{"compound": "NaCl-type scandium phosphide", "system": "conduction-band electrons", "method": "r2SCAN+SOC", "remark": "The undoped crystal's own electrons and holes change the coefficient by 10 μV/K or more up to 10²¹ per cm³ at 300 K, up to 10²¹ at 600 K and up to 10²¹ at 900 K, and the second set's often at heavier doping and lower temperature too. Those values hang on the overlap, and on giving electrons and holes the same relaxation time. r2SCAN can close a real gap. HSE06 gives these bands no gap", "Seebeck coefficient at 600 K (doping 1e+18 per cm³) [μV/K]": -8, "Seebeck coefficient at 600 K (doping 1e+19 per cm³) [μV/K]": -8, "Seebeck coefficient at 600 K (doping 1e+20 per cm³) [μV/K]": -9, "Seebeck coefficient at 600 K (doping 1e+21 per cm³) [μV/K]": -13}